DFT results

According to r²SCAN, the (110) surface plane of PtCaP (Pmc2_1, no. 26) (film 11.5 angstroms in thickness) has a surface energy of 1.39 J/m².
At the LDA level, Zr2CuAs4 (P-4m2) shows a density of states within about 0.4 eV of the Fermi level of 0.274 states/eV per atom.
At the optB88-vdW level, the (010) surface plane of Zn4Pd3Mg2 (C2/m, no. 12) (film 7.8 angstroms in thickness) (remark: doubtful: it includes the strain energy of another functional's geometry) shows a surface energy of 1.44 J/m².
According to r²SCAN, a neutral S vacancy (site 5 of 5) in Cd5ZnS5Te (Cm) (36-atom cell, from the pure elements) has a formation energy of 3.03 eV.
At the r²SCAN level, the neutral point defect V_W (site 2 of 3) in Mo3W3TaN7 (Cm, no. 8) (42-atom host supercell) shows a mean outward shift of the defect site's first shell of neighbours of 0.076 Å and a largest shift of a host atom of 0.148 Å.
According to GGA-PBEsol, Mn substituting for Ru (next to 4 Al, 1 Pt, 5 Ru and 4 Ti) in TiRu2Pt2Al3 (P4mm) (1 in 8) has a density of states within about 0.4 eV of the Fermi level of 0.350 states/eV per atom.
According to r2SCAN+rVV10, the neutral point defect Co_Ni in NiCoCuS4 (Imma, no. 74) (28-atom host supercell) has a density of states within about 0.4 eV of the Fermi level of 0.357 states/eV per atom.
According to SevenNet-l3i5 (machine-learned potential), CuZnO2 (P3m1) has an elastic constant C44 of 16.11 GPa and a Poisson's ratio (Hill average) of 0.435.